Simulation summary

| Compound | Space group | Case | Method | Remark | Result |
|---|---|---|---|---|---|
| zinc-blende BN | - | H at an interstitial site next to a C atom occupying a B lattice site, charge +1, spin 1/2, about C3v symmetry, nucleus: H with 1 N at 1.04 Å and 1 C at 1.27 Å, part of the defect, 1.27 Å from the atom with the most spin | r2SCAN on HSE06 geometries | - | ¹H isotropic hyperfine coupling constant -72.2 MHz; ¹H anisotropic hyperfine constant b (A∥ = a + 2b) 73.6 MHz; local spin population from Voronoi analysis 0.107 electrons |
| gallium arsenide GaAs | - | H at an interstitial site next to a Mg atom occupying a Ga lattice site, charge -1, spin 1/2, about Cs symmetry, nucleus: H with 1 As at 1.71 Å and 1 Mg at 2.08 Å, part of the defect and with the most spin | DD-PBE0 on HSE06 geometries | this charge is never the stable one; not fully relaxed | ¹H isotropic hyperfine coupling constant 365 MHz; ¹H anisotropic hyperfine constant b (A∥ = a + 2b) -0.70 MHz; local spin population from Voronoi analysis 0.208 electrons |
| gallium phosphide GaP | - | H at an interstitial site next to a Mg atom occupying a Ga lattice site, charge -1, spin 1/2, about Cs symmetry, nucleus: H with 1 P at 1.55 Å and 1 Mg at 2.13 Å, part of the defect, 3.99 Å from the atom with the most spin | HSE06 | this charge is never the stable one | ¹H isotropic hyperfine coupling constant 395 MHz; ¹H anisotropic hyperfine constant b (A∥ = a + 2b) 0.63 MHz; local spin population from Voronoi analysis 0.213 electrons; s-orbital spin population in the atom's PAW sphere 0.101 electrons |
| ferroelectric orthorhombic HfO2 | - | H at an interstitial site next to an Al atom occupying a Hf lattice site, charge -1, spin 1/2, about C1 symmetry, nucleus: H with 1 O at 0.98 Å and 1 Hf at 2.38 Å, part of the defect, 2.74 Å from the atom with the most spin | HSE06 | this charge is never the stable one; the electron may be partly the host's own | ¹H isotropic hyperfine coupling constant 20.1 MHz; ¹H anisotropic hyperfine constant b (A∥ = a + 2b) 1.61 MHz; local spin population from Voronoi analysis 0.010 electrons; s-orbital spin population in the atom's PAW sphere 0.005 electrons |
| θ-Al2O3 | C2/m | H at an interstitial site next to an Al vacancy, charge -1, spin 1/2, on the Al site with 4 O at a mean 1.77 Å, about Cs symmetry, nucleus: H with 1 O at 0.97 Å, part of the defect, 6.23 Å from the atom with the most spin | PBEsol on HSE06 geometries | - | ¹H isotropic hyperfine coupling constant -0.04 MHz; ¹H anisotropic hyperfine constant b (A∥ = a + 2b) 0.40 MHz; local spin population from Voronoi analysis 0.000 electrons |
| aluminum nitride AlN | - | H at an interstitial site next to a B atom occupying an Al lattice site, charge 0, spin 1/2, about Cs symmetry, nucleus: H with 1 N at 1.02 Å, part of the defect, 1.88 Å from the atom with the most spin | HSE06 | this charge is never the stable one | ¹H isotropic hyperfine coupling constant 0.68 MHz; ¹H anisotropic hyperfine constant b (A∥ = a + 2b) 7.68 MHz; local spin population from Voronoi analysis 0.027 electrons; p-orbital spin population in the atom's PAW sphere 0.002 electrons |
| indium phosphide InP | - | H at an interstitial site next to a N atom occupying a P lattice site, charge 0, spin 1/2, about C3v symmetry, nucleus: H with 1 N at 1.03 Å, part of the defect, 2.32 Å from the atom with the most spin | DD-PBE0 on HSE06 geometries | - | ¹H isotropic hyperfine coupling constant -18.2 MHz; ¹H anisotropic hyperfine constant b (A∥ = a + 2b) 17.5 MHz; local spin population from Voronoi analysis 0.199 electrons |
| zircon (ZrSiO4) | - | H at an interstitial site next to an Al atom occupying a Si lattice site, charge +1, spin 1/2, about C1 symmetry, nucleus: H with 1 O at 0.98 Å and 1 Zr at 2.53 Å, part of the defect, 2.53 Å from the atom with the most spin | r2SCAN on HSE06 geometries | - | ¹H isotropic hyperfine coupling constant 0.69 MHz; ¹H anisotropic hyperfine constant b (A∥ = a + 2b) 2.97 MHz; local spin population from Voronoi analysis 0.000 electrons |